{"compound": "rock-salt InP", "space_group": "Fm-3m", "system": "-2.25% uniaxial strain along [111], other dimensions held", "method": "DFT-HSE06", "density of states within about 0.2 eV of the Fermi level [states/eV per atom]": 0.425, "mean Fermi velocity [10⁵ m/s]": 7.750, "energy relative to the unstrained cell [meV/atom]": 4.214, "uniaxial stress, positive in tension [GPa]": -3.106}
{"compound": "trigonal KTlO2", "space_group": "P-3m1, #164", "method": "PBEsol+D3", "calculated smallest direct gap [eV]": 1.113}
{"compound": "tetragonal Co4PdPt3", "space_group": "I4/mmm, #139", "method": "DFT-r2SCAN", "density of states within about 0.2 eV of the Fermi level [states/eV per atom]": 0.783, "spin polarisation near the Fermi level [%]": -65.07, "largest spin moment on one atom [μB]": 2.192}
{"compound": "trigonal HfZr2C3", "space_group": "P3m1, #156", "method": "DFT-HSE06", "lowest optical phonon at the zone centre (negative if imaginary) [cm⁻¹]": 77.04}
{"compound": "cubic RuAgGaAl", "space_group": "F-43m, #216", "method": "DFT (LDA)", "formation energy [eV/atom]": -0.20}
{"compound": "Au3Cu2", "space_group": "Immm", "method": "DFT-HSE06", "lowest optical phonon at the zone centre (negative if imaginary) [cm⁻¹]": 63.50}
{"compound": "tetragonal Ca10CuAg", "space_group": "I4/mmm, #139", "system": "(110) in-plane biaxial strain of -1.2%", "method": "DFT-r2SCAN", "volume [Å³/atom]": 35.5}
{"compound": "rhombohedral In2Te3", "space_group": "R-3c, #167", "method": "AM05", "remark": "doubtful: it includes the strain energy of another functional's geometry", "formation energy [eV/atom]": -0.20, "observed": "In2Te3 (F-43m): formation enthalpy -45.8 kcal/mol (298 K)"}
{"compound": "rock-salt PbSe", "space_group": "Fm-3m, #225", "system": "(110) in-plane biaxial strain of -1.2%", "method": "PET-OMAD-S (machine-learned potential)", "remark": "without LO-TO splitting", "highest zone-center phonon [cm-1]": 65, "observed": "unstrained PbSe (NaCl type, Fm-3m): zone-centre TO phonon 44 cm⁻¹ (77 K)"}
{"compound": "trigonal ReVS3Te", "space_group": "P3m1, #156", "method": "rVV10", "bulk modulus [GPa]": 50}
{"compound": "fcc Pb", "method": "BEEF-vdW", "density of states within about 0.2 eV of the Fermi level [states/eV per atom]": 0.540, "mean Fermi velocity [10⁵ m/s]": 13.08}
{"compound": "hexagonal Mn3Ge", "system": "uniaxial [0001] strain of -1.5%", "method": "PBEsol+DMFT", "calculated band gap [eV]": 0.00, "observed": "unstrained Mn3Ge (phase not stated): band gap 0 eV (a metal, no gap)"}